With r2SCAN+rVV10, we obtain for MgCdZn2O4 (Pmm2) an elastic Debye temperature of 357.5 K. Calculations on LaNi2Y (Pm) with HSE06 yield a volume of 21.3 Å³/atom. With r2SCAN+D3(BJ), we obtain for Ba2CaO3S3Zn3 (R3) (under biaxial strain of -4.5% in the (0001) plane, other dimensions fixed) a mean electronic relative permittivity of 4.709, a long-wavelength refractive index (mean over directions) of 2.170 and a birefringence (extraordinary less ordinary index) of -0.177. Calculations on MgNa2Se4Sn (I-4) with PBEsol yield a mean electron mass of 0.24 m_e.